DFT results

Q: What does r2SCAN+D3(BJ) give for tetragonal tungsten triselenide (P4/ncc) (-1.5% biaxial (001) strain at constant perpendicular cell length)?
A: The electron band mass is 0.31 m_0.

Q: What does DFT (PBE) give for orthorhombic RbLiTa₂O₆ (Amm2) (-3% equibiaxial strain in (001))?
A: The E_strain is 26.15 meV/atom and the direction-averaged in-plane stress σip (positive for tension) is -10.61 GPa.

Q: What does PBE+D3(BJ) give for rhombohedral BiIn₂GaSe₆ (R3) ([11-20], [0001] shear strain component = +3.6%)?
A: The calculated Eg is 0.64 eV.

Q: What does r2SCAN meta-GGA give for orthorhombic Sr₂CdWO₆ (Imm2)?
A: The calculated Eg is 3.40 eV.

Q: What does DFT-LDA give for trigonal PbSiP₂ (P3m1) (at 4 gigapascals) (remark: without LO-TO splitting)?
A: The highest phonon wavenumber at q = 0 (without LO–TO splitting) is 536 1/cm.

Task: estimate the DFT (PBEsol) result for monoclinic CoPt₃Ni₄Si₈ (Cm) (uniaxial strain ε = -1.5% along [001]).
Answer: cell length a 10.53 Å, lattice constant b 6.890 Å, c lattice constant 5.677 Å, calculated density 8.899 g cm⁻³, average nearest-neighbor distance 2.298 Å and shortest center-to-vertex distance in the Pt coordination polyhedron 2.400 Å

Q: What does DFT (PBEsol) give for orthorhombic KBeN (Cmce)?
A: The electron band mass is 0.41 m_0.

Q: What does DFT (PBEsol) give for InGaPAs (P3m1) (-0.5% biaxial strain in the (11-20) plane)?
A: The volume per atom is 23.9 Å3/atom.